{"compound": "the gas-phase dissociation Ru(allyl)Br(CO)2⁻ → Ru(allyl)(CO)2⁻ + Br", "method": "ωB97M-V//ωB97X-D3(BJ)", "remark": "not checked against measurements", "dissociation energy at 0 K [eV]": 2.98}
{"compound": "gas-phase dissociation Ir(MeCp)(chd)⁺ → Ir(MeCp)⁺ + chd", "system": "chd: 1,3-cyclohexadiene", "method": "ωB97M-V//ωB97X-D3(BJ)", "remark": "not checked against measurements", "dissociation energy at 0 K [eV]": 4.37}
{"compound": "the gas-phase dissociation CrO2Cl⁻ → CrO2⁻ + Cl", "method": "ωB97M-V//ωB97X-D3(BJ)", "remark": "not checked against measurements; the double hybrid and the other functionals disagree", "dissociation energy at 0 K [eV]": 4.60}
{"compound": "the gas-phase dissociation Zr(NCO)(OMe)3⁺ → Zr(OMe)3⁺ + NCO", "method": "ωB97M-V//ωB97X-D3(BJ)", "remark": "not checked against measurements", "dissociation energy at 0 K [eV]": 1.66}
{"compound": "the gas-phase dissociation TiCpCl3⁻ → TiCl3 + Cp⁻", "method": "ωB97M-V//ωB97X-D3(BJ)", "remark": "not checked against measurements", "dissociation energy at 0 K [eV]": 3.58}
{"compound": "gas-phase fragmentation of the TaClBr2⁻ anion to TaClBr⁻ and atomic bromine", "method": "ωB97M-V//ωB97X-D3(BJ)", "remark": "not checked against measurements; a ground state's spin is unsure", "dissociation energy at 0 K [eV]": 3.93}
{"compound": "gas-phase dissociation Sn(vinyl)2⁺ → Sn(vinyl)⁺ + C2H3", "method": "ωB97M-V//ωB97X-D3(BJ)", "remark": "not checked against measurements", "dissociation energy at 0 K [eV]": 1.76}
{"compound": "the gas-phase dissociation VCl3(OEt)⁻ → VCl2(OEt) + Cl⁻", "method": "ωB97M-V//ωB97X-D3(BJ)", "remark": "not checked against measurements", "dissociation energy at 0 K [eV]": 2.86}
{"compound": "gas-phase dissociation SnCl4(OMe2)⁺ (in loosely held pieces) → SnCl3(OMe2) + Cl⁺", "method": "ωB97M-V//ωB97X-D3(BJ)", "remark": "not checked against measurements", "dissociation energy at 0 K [eV]": 6.66}
{"compound": "PClBr + Br⁺ dissociation channel of isolated PClBr2⁺", "method": "ωB97M-V//ωB97X-D3(BJ)", "remark": "not checked against measurements", "dissociation energy at 0 K [eV]": 4.77}
{"compound": "the gas-phase dissociation AlMe2(vinyl)⁺ → AlMe(vinyl) + CH3⁺", "method": "ωB97M-V//ωB97X-D3(BJ)", "remark": "not checked against measurements", "dissociation energy at 0 K [eV]": 4.57}
{"compound": "loss of CO from gas-phase FeCl2(CO)2⁺ to form FeCl2(CO)⁺", "method": "ωB97M-V//ωB97X-D3(BJ)", "remark": "not checked against measurements; a ground state's spin is unsure", "dissociation energy at 0 K [eV]": 0.99}
{"compound": "gas-phase dissociation RuCpH(CO)2⁺ → RuH(CO)2⁺ + Cp", "method": "ωB97M-V//ωB97X-D3(BJ)", "remark": "not checked against measurements", "dissociation energy at 0 K [eV]": 4.13}
{"compound": "gas-phase dissociation SiBr(OMe)2⁺ → Si(OMe)2 + Br⁺", "method": "ωB97M-V//ωB97X-D3(BJ)", "remark": "not checked against measurements", "dissociation energy at 0 K [eV]": 7.03}
{"compound": "the gas-phase dissociation AgO⁻ → Ag⁻ + O", "method": "ωB97M-V//ωB97X-D3(BJ)", "remark": "not checked against measurements; unsure, as CCSD(T) disagrees; may be wrong, to judge by measurements", "dissociation energy at 0 K [eV]": 2.18}
{"compound": "gas-phase dissociation HfCl3(StBu)⁻ → HfCl3⁻ + StBu", "method": "ωB97M-V//ωB97X-D3(BJ)", "remark": "not checked against measurements", "dissociation energy at 0 K [eV]": 3.72}
{"compound": "the gas-phase dissociation BH2(SMe)⁺ → BH(SMe)⁺ + H", "method": "ωB97M-V//ωB97X-D3(BJ)", "remark": "not checked against measurements", "dissociation energy at 0 K [eV]": 1.79}
{"compound": "gas-phase dissociation AsEt2⁻ → AsEt⁻ + C2H5", "method": "ωB97M-V//ωB97X-D3(BJ)", "remark": "not checked against measurements", "dissociation energy at 0 K [eV]": 2.43}
{"compound": "gas-phase dissociation SnMe3(SiMe3)⁺ → SnMe3 + SiMe3⁺", "method": "ωB97M-V//ωB97X-D3(BJ)", "remark": "not checked against measurements", "dissociation energy at 0 K [eV]": 1.43}
{"compound": "the gas-phase dissociation Si(vinyl)F⁻ → SiF + C2H3⁻", "method": "ωB97M-V//ωB97X-D3(BJ)", "remark": "not checked against measurements", "dissociation energy at 0 K [eV]": 3.65}
{"compound": "MoO2 + I⁺ dissociation channel of isolated MoO2I⁺", "method": "ωB97M-V//ωB97X-D3(BJ)", "remark": "not checked against measurements; includes a large, rough spin-orbit shift", "dissociation energy at 0 K [eV]": 4.27}
{"compound": "gas-phase dissociation GeMeI⁻ → GeI + CH3⁻", "method": "ωB97M-V//ωB97X-D3(BJ)", "remark": "not checked against measurements", "dissociation energy at 0 K [eV]": 3.84}
{"compound": "dissociation of PH2(CF3)⁺ into PH2 and CF3⁺ in the gas phase", "method": "ωB97M-V//ωB97X-D3(BJ)", "remark": "not checked against measurements", "dissociation energy at 0 K [eV]": 1.81}
{"compound": "gas-phase dissociation Ta(NtBu)(NMe2)2⁻ → Ta(NtBu)(NMe2) + NMe2⁻", "method": "ωB97M-V//ωB97X-D3(BJ)", "remark": "not checked against measurements", "dissociation energy at 0 K [eV]": 3.98}